Simulation summary

## C1 S1 Y2 [P6₃/mmc, no. 194]
r2SCAN results
electron band mass: 0.28 m_0

## TiNiPd2 [P4/mmm]
r2SCAN results
PDOS(E_F) of titanium 3d orbitals per eV per atom of Ti: 0.66
PDOS(E_F) of nickel 3d orbitals per eV per atom of Ni: 0.11
PDOS(E_F) of palladium 4d orbitals per eV per atom of Pd: 0.050

## Au1 I6 K1 [P1̄, no. 2]
r2SCAN+rVV10 results
ΔE(VB1–VB2): 0.10 eV

## Mn1 O6 Te1 Tl1 [P312, no. 149]
r2SCAN results
theoretical bandgap energy: 0.00 eV

## Cl6 Cr1 Li1 Na1 [P312, no. 149]
r2SCAN+U results
formation enthalpy: -1.47 eV atom⁻¹

## Ba1 H6 N3 Rb1 [C2/c, no. 15]
r2SCAN shifted to the HSE06 gap results
refractive index at 589 nm for light polarized along b: 1.66
refractive index at 589 nm in a direction 12° from the a axis: 1.68
refractive index at 589 nm at 10° to the c axis: 1.73

## AgCm₃SnS₇ [P6₃, no. 173]
r2SCAN results
DOS-weighted average of E − E_VBM over occupied Sn 5s states: -8.43 eV
Sn 5p orbital occupancy per atom: 1.9
S 3p orbital occupancy per atom: 4.6
DOS-weighted average of E − E_VBM over occupied S 3p states: -2.36 eV

## Zn2SnSb2 [I4cm]
r2SCAN+rVV10 results
ρλ figure of merit along the worst transport axis: 48.5 ×10⁻¹⁶ Ω m²

## Pd2 S3 Sn1 [P3̄m1, no. 164]
r2SCAN results
elastic stiffness constant C11: 85.4 GPa
elastic stiffness constant C12: 54.9 GPa
elastic stiffness constant C13: 38.1 GPa
elastic stiffness constant C33: 69.3 GPa
elastic stiffness constant C44: 33.2 GPa
elastic stiffness constant C14: 6.3 GPa

## Ir1 La5 Si2 [Pnma, no. 62]
r2SCAN results
average Bader charge of La: 1.21 e
average Bader charge of Ir: -2.20 e
average Bader charge of Si: -1.93 e

## Au1 Cu2 Zn1 [Pmm2, no. 25]
r2SCAN results
electric field gradient (EFG) V_zz at zinc nuclei: -1.25 ×10²¹ V/m²
electric field gradient asymmetry η at the zinc nucleus: 0.71
magnitude of C_Q(Zn): 3.69 MHz
frequency of the uppermost Zn NQR line: 1.02 MHz

## C18H10FeN6Ni [Pnnm]
r2SCAN+rVV10 shifted to the HSE06 gap results
n (E ∥ a, λ = 589 nm): 2.12
refractive index at 589 nm for light polarized along b: 2.02
RI at 589 nm (along c): 1.81

## Bi1 Pt4 Te8 [R3̄m, no. 166]
r2SCAN+rVV10 results
bare Drude plasma energy: 3.05 eV
minimum Drude plasma frequency over polarization directions: 2.80 eV
first (lowest) plasmon energy: 7.66 eV
−ε_1/ε_2 at 633 nm: 0.17
solar absorptance of an opaque sample: 43 %
daylight transmission at 10 nm thickness: 25 %

## Mg1 Pt2 Si1 [Cmcm, no. 63]
r2SCAN results
bulk modulus B_0: 157 GPa

## Bi2 Ni1 O6 [P4₂/mnm, no. 136]
GW (G0W0@HSE06) results
theoretical bandgap energy: 0.67 eV

## La4 S1 Si1 Te2 [P2/m, no. 10]
r2SCAN+rVV10 results
remark: metallic, and in good metals electrons carry most of the heat
B/G: 1.80
longitudinal sound velocity: 4.37 km/s
transverse elastic wave velocity v_t: 2.47 km/s
Debye velocity: 2.75 km/s
Debye temperature (Θ_D): 261 K
minimum lattice thermal conductivity: 0.53 W/m·K